Simulation summary

formula & symmetry & case & functional & remark & result \\
\hline
α-cristobalite SiO$_{2}$ (101) with silanol number α$_{OH}$ = 4.9 nm⁻² (single silanols) & - & O atom (in C6H15HfO3; bonded to H and Hf; accepting an H bond from O) of the adsorbed product of the step O-Hf(OiPr)3* + H2O → O-Hf(OH)(OiPr)2* + iPrOH (earlier: Hf(OiPr)4 monomer binds at O-H and loses OiPr as iPrOH), θ = 0.61 nm⁻² & HSE06 ΔSCF on r2SCAN+rVV10 geometries & its lab check passed, but had no case like this; the product may have lower forms & O 1s core-level binding energy (CLBE, from the surface's pre-adsorption vacuum level, aligned to one measured peak) 537.60 eV; O 1s BE shift from the substrate signal -0.35 eV \\
CH$_{3}$CCH(ads) → CH$_{3}$CC(ads) + H(ads) on Si-terminated NbSi$_{2}$(10$\bar{1}$2) & - & - & r2SCAN+rVV10//rev-vdW-DF2 & not checked against measurements & energy of reaction with all species adsorbed separately -0.11 eV \\
the aqueous cleavage of the Nb-O bond of NbO(OH)2-ONbO(OH)2 (a cluster model of Nb2O5) by water & - & 3 further explicit waters, in pure water, hydrolysis & LC-ωPBE-D3(BJ)/SMD//B3LYP-D4 & this method missed its lab check; includes the metal's uptake of water; the metal may hold too few waters; forms with a further bridge, which can be much lower, were left out & Gibbs free energy of the reactant complex relative to the separated reactants at 25 °C -12.8 kJ/mol; free energy change from the separate reactants to the Nb-O bond-breaking transition state at 25 °C 36.4 kJ/mol; G$_{rel}$ of the product complex (25 °C, reference: infinitely separated reactants) 25.4 kJ/mol \\
diamond (carbon) & - & substitutional H impurity (HC), q = 0, 1 unpaired e⁻, off-site H & DFT-HSE06 & its small supercell probably lowers the symmetry; from a small supercell, whose images affect the defect strongly & shortest H–C distance among the neighbors of H and of its initial site 1.07 Å; H–C stretching force constant for the nearest C among the neighbors of H and of its initial site 29.5 eV/Å²; hydrogen–carbon separation (2nd closest C atom neighbouring H or its initial position) 1.94 Å; spring constant for stretching between hydrogen and the 2nd closest carbon atom adjacent to it or to its initial position 1.3 eV/Å²; interatomic distance from H to its 3rd nearest C among the neighbours of H and of its original site 1.94 Å; H–C bond-stretching force constant (3rd closest C atom among the neighbours of H and of its original site) 0.3 eV/Å² \\
Cu & Fm-3m & kink in the B step (close-packed, with a triangular microfacet) on the (111) surface, unreconstructed, from the vicinal (13 15 7) surface with kinks 8.8 Å apart and terraces 7.3 Å wide, for the Cu atom with 6 neighbours within 3.03 Å & DFT-PBEsol & - & outward relaxation perpendicular to the vicinal surface relative to the bulk-terminated position -0.16 Å; mean bond strain with respect to the bulk crystal -2.8 %; occupied d-band center relative to the Fermi level -2.33 eV \\
cubic scandium(III) oxide & - & complex of a H interstitial defect and a N dopant on an O site (H$_{\mathrm{i}}$–N$_{\mathrm{O}}$), charge 0, C1 symmetry, atom: the defect's H, with 1 N and 3 Sc as neighbours & DFT-r2SCAN & - & length of the H...O contact with the closest acceptor toward which N-H is directed 1.93 Å; donor–acceptor distance d(N···O) for the closest acceptor faced by N–H 2.76 Å; N-H···O angle to the nearest acceptor that the N-H bond points toward 136 deg \\
B$_{4}$LuNi & Pbam & r²SCAN geometry, c < a < b setting & DFT-HSE06 & - & G/A (ballistic) across (001) 0.561 ×10¹⁵ S/m²; G/A (ballistic) across (100) 0.401 ×10¹⁵ S/m²; G/A (ballistic) across (010) 0.281 ×10¹⁵ S/m²; G/A (ballistic) across (110) 0.377 ×10¹⁵ S/m²; G/A (ballistic) across (101) 0.525 ×10¹⁵ S/m²; G/A (ballistic) across (011) 0.547 ×10¹⁵ S/m² \\
CuPZr$_{4}$ & P4/mcc & at the r2SCAN equilibrium geometry & PBEsol + Boltzmann transport with a constant mean free path & not checked against measurements & transverse orbital magnetoresistance Δρ/ρ at Bλ = 100 T nm (averaged over three axes) 5.0 %; transverse orbital magnetoresistance Δρ/ρ at Bλ = 1000 T nm (averaged over three axes) 110 %; relative resistivity change from orbital motion in a longitudinal magnetic field, averaged over three axes at Bℓ = 100 T nm 2.3 %; relative resistivity change from orbital motion in a longitudinal magnetic field, averaged over three axes at Bℓ = 1000 T nm 28 % \\
aqueous species SbF(OH)$_{3}$⁻ & - & sawhorse structure, 2S + 1 = 1 & B3LYP-D4/C-PCM with 12 explicit outer waters & - & mean bond length ⟨Sb–F⟩ 2.368 Å; average Sb–O(hydroxide) bond length 2.045 Å; number of hydrogen bonds donated to outer-sphere water molecules 3; count of accepted hydrogen bonds from outer-sphere water 6 \\
the reaction Co(CH3)Cl* + H* → CoCl* + CH4* on Al/Co-terminated CoAl(110) & - & - & harmonic transition-state theory on r2SCAN+rVV10//rev-vdW-DF2 & the same calculation in rev-vdW-DF2 missed its lab check on barriers; the energy of spin polarization is rev-vdW-DF2's; the saddle is only one stage's, and another may be higher; DFT didn't follow the whole path; the slab's lower magnetic state isn't used & log10(k$_{f}$/s⁻¹) at 200 °C, per site at unit coverages 5.4; log10(k$_{f}$/s⁻¹) at 300 °C, per site at unit coverages 6.9; log10(k$_{f}$/s⁻¹) at 400 °C, per site at unit coverages 7.9 \\
transition state for the gas-phase ligand-exchange reaction CuCl + SiH$_{2}$Cl$_{2}$ → CuH + SiHCl$_{3}$ & - & on the singlet potential energy surface & ωB97X-D3(BJ) & - & r(Si–Cl) for the bond being formed 2.58 Å; Mayer bond order between the bond-forming Si and Cl atoms 0.42 \\
amorphous In-Ga-Zn oxide (In:Ga:Zn = 5:1:6) & - & Zn atom (bonded to 5 O at 1.95 to 2.29 Å), defect-free, quenched sample 3 & DFT-r2SCAN & such values missed their lab check; a learned potential made the glass & ⁶⁷Zn quadrupole coupling C_Q (eQV_zz/h) 20.8 MHz; asymmetry η$_{Q}$ of the quadrupole coupling tensor 0.79 \\
formation of NH$_{2}$NH* and H* from N$_{2}$H$_{4}$* on the Mo(110) slab with Cp preadsorbed at a surface density of 1.7 nm⁻² & - & A = 1.75 nm² & RPBE//rev-vdW-DF2 & not checked against measurements & energy of reaction with all species adsorbed separately -1.08 eV \\
Br$_{2}$ adsorbed on monolayer MoS$_{2}$ (freestanding) & - & molecularly adsorbed at 0.72 per nm² & r2SCAN+rVV10 & - & surface deformation energy 0.01 eV; E$_{def}$(adsorbate) 0.03 eV; interaction energy of the deformed adsorbate and surface -0.41 eV; E$_{ads}$,nl (nonlocal dispersion part of the adsorption energy) -0.16 eV; ΔE$_{ZPE}$ on adsorption 0.01 eV; ω$_{max}$ of the adsorbate (harmonic) 263 cm^-1 \\
Al$_{3}$Os$_{2}$ & I4/mmm & Os monovacancy (VOs) & DFT-PBEsol & the same calculation in r2SCAN missed its lab check on diffusion in compounds; a lower path may exist; uses lower magnetic states in which it wasn't relaxed & in-plane migration energy E$_{m}$ (⊥ c) 2.35 eV; basal-plane diffusion activation energy Q, E$_{f}$ + E$_{m}$, stoichiometric composition at 300 °C 4.20 eV \\
clean Ru(0001) & - & reaction SiMe3Cl → SiMe3* + Cl* (SiMe3Cl = chlorotrimethylsilane), supercell area of 1.01 nm² & r2SCAN+rVV10 & - & d$_{TS}$(Si–Cl) of the bond cleaved in the reaction 2.44 Å; lower limit of the transition-state imaginary frequency 159 cm^-1 \\